compound	case	method	remark	change in the cell's outward dipole (with the products adsorbed, from the surface before the step) [e Å]
amorphous SiO2 with 4.1 OH per nm²	etch step (*O)2Si(OH)2 + H3PO4(g) → (*O)Si(OH)2(OPO(OH)2) + *OH (H3PO4 breaking the Si-O back bond; once the site has reacted with 1 H2O), at the Si that starts bonded to O at 1.61, O at 1.63, O at 1.63 and O at 1.63 Å, whose 1.63 Å bond breaks, 1.45 nm² cell	r2SCAN+rVV10	one patch of a glass that a learned potential made; one site of one small amorphous model; the surface is metastable, as it has a lower form	-0.02